First-principles data

Calculations on holes in NaAlSe2 in I4/mcm with r²SCAN with spin–orbit coupling yield a Seebeck coefficient at 900 K (doping 1e+18 per cm³) of 747 μV/K, a Seebeck coefficient at 900 K (doping 1e+19 per cm³) of 549 μV/K, a Seebeck coefficient at 900 K (doping 1e+20 per cm³) of 352 μV/K and a Seebeck coefficient at 900 K (doping 1e+21 per cm³) of 161 μV/K. With HSE06 with spin–orbit coupling, we obtain for electrons as charge carriers in Ba3MoO6 in C2/m, no. 12 a highest power factor over relaxation time (300 K) of 11 ×10¹⁰ W/(m K² s), a highest power factor over relaxation time (600 K) of 30 ×10¹⁰ W/(m K² s) and a highest power factor over relaxation time (900 K) of 42 ×10¹⁰ W/(m K² s).